Calculated properties

gas-phase addition Mo((CH3)3CN)2Cl2 + BH3 → MoH(BH2NC(CH3)3)((CH3)3CN)Cl2
functional: ωB97X-D3(BJ)
remark: a species has a lower, rearranged form
Hirshfeld atomic charge q(Mo) in the product: 0.68 e
Hirshfeld atomic charge q(B) in the product: 0.12 e

polar orthorhombic (Pca21) ZrO2 with La on 6.25% of the cation sites and compensating vacancies on 1.56% of the O sites, (001) film at +3% biaxial strain, one quasi-random Zr30La2O63 cell, uniform polarization reversal with oxygen crossing the cation planes, through Pbcm
functional: HSE06 on r2SCAN+rVV10 geometries
calculated VBM–CBM gap (at the transition state): 4.4 eV

HF + Sc(OH)2(OScCl2(H2O))(H2O) = ScFCl2(H2O) + Sc(OH)3(H2O) (aqueous, left to right), undissociated molecules at 1 mol/L in pure water, no explicit solvent
functional: PBE0-D3(BJ)/SMD//B3LYP-D4
remark: checked against only a few measurements; the continuum hydrates HF too weakly
reaction free energy at 25 °C: -13.2 kJ mol⁻¹

interstitial H near the interface of amorphous ZrO2 on amorphous Al2O3, 4.7 Å into the amorphous Al2O3 from interface 2, bonded to 1 O at charge +1, bonded to 2 Al at charge -1, Fermi level at the VBM of amorphous ZrO2, against H2 molecules
functional: r2SCAN
remark: one site in one model; its depth differs with its charge; not checked against measurements
formation energy, charge state +1: -2.21 eV

bixbyite yttrium oxide, titanium dopant on an yttrium site (Ti_Y), charge +2, spin 1/2, on the Y site with 6 O at a mean 2.28 Å, about C1 symmetry, nucleus: O with 4 Y at 2.21 to 2.38 Å, 2.75 Å from the atom with the most spin
functional: DD-PBE0 on HSE06 geometries
¹⁷O Fermi contact term: -14.8 MHz
axial component of the ¹⁷O hyperfine tensor, (A∥ − A_iso)/2: -13.1 MHz
spin density integrated over the atom's Voronoi cell: 0.074 electrons

Ta-doped rutile GeO2 (P42/mnm) with 4.17% of the Ge sites substituted (1.5×10²¹ cm⁻³), periodic array of neutral dopants, at the undoped r2SCAN lattice, no spin-orbit coupling
functional: HSE06 on r2SCAN geometries
remark: not checked against measurements
dopant-induced VB edge shift (host-core reference): -0.012 eV
unfolded weight at the valence band edge Ev: 99 %
percentage contribution of tantalum to the valence band maximum (VBM): 0.1 %
minority-spin VBM minus majority-spin VBM: -0.003 eV
doping-induced conduction band edge shift (aligned at the host cores): 0.199 eV
unfolded weight at the conduction band edge Ec: 93 %

AlInSe3 monolayer, α-In2Se3 structure, selenium-aluminum-selenium-indium-selenium from the bottom, the polar form is the one with its fourfold metal below, in a form with the polarity reversed, on its own relaxed lattice
functional: LDA
remark: not checked against measurements
energy relative to the polar phase: -2.01 meV per 5-atom cell

bare W(110), I atom (bonded to 3 W of the surface) of reacted HI (split into I (on W) and H (on W)), coverage 0.88 per nm²
functional: r2SCAN ΔSCF on r2SCAN+rVV10 geometries
remark: its lab check passed, but had no case like this; other products may be lower
I 3d5/2 core-level binding energy relative to EF (calibrated against one experimental peak): 620.29 eV

copper dialuminide [I4/mcm, #140], self-supporting film (orientation (100), thickness 1.1 nm), 11 atomic layers, both faces Al-terminated and cut 1.09 Å above the next Al layer, with 3.5 F atoms/nm² adsorbed in an ordered layer on the top face
functional: r2SCAN
remark: partly reconstructed from the ideal cut
separation of atomic planes 1 and 2 from the top after relaxation: 0.968 Å
separation of atomic planes 2 and 3 from the top after relaxation: 0.766 Å
separation of atomic planes 3 and 4 from the top after relaxation: 1.101 Å

outward diffusion of S at the Si-terminated ZrSi2(021) surface, axes c < a < b, 1.6 S atoms/nm², from its most stable site up to 2.58 Å deep to that on the surface
functional: BEEF-vdW + harmonic transition-state theory on rescaled rev-vdW-DF2 geometries and vibrations
remark: not checked against measurements; metastable, as a structure with a displaced host atom lies over 1 eV lower
log10 k (k in s⁻¹) at 200 °C: 10.3
log10 k (k in s⁻¹) at 300 °C: 10.7
log10 k (k in s⁻¹) at 400 °C: 11.1

amorphous oxide of In and Zn in the atomic ratio 1:5, O atom (bonded to 4 Zn; 2.73 Å from the defect) at an O vacancy holding two H (charge 0; as two H on metals; the missing O was bonded to 4 Zn; nearest metals Zn at 1.9 Å, Zn at 1.9 Å, Zn at 2.3 Å, Zn at 2.4 Å and Zn at 3.1 Å)
functional: r2SCAN
remark: not checked against measurements; a learned potential made the glass; with the core hole its sign may differ
ΔEB(O 1s, initial state) with respect to the pristine-film O average: -0.09 eV
initial-state contribution to the O 1s binding energy shift, referenced to the same atom with no defect present: 0.10 eV

aqueous dissociation step [As(C2O4)(OH)4]⁻ = [AsO2(C2O4)(OH)]²⁻ + H2O + H⁺, ligand, in any protonation state: oxalate
functional: ωB97M-V/SMD//B3LYP-D4 with 12 explicit outer waters
remark: this method missed its lab check; the method's mean absolute error on like measurements is 1.6 log units
pKa value at 25 °C: 7.1
standard Gibbs free energy of reaction at 25 °C: 40.6 kJ mol⁻¹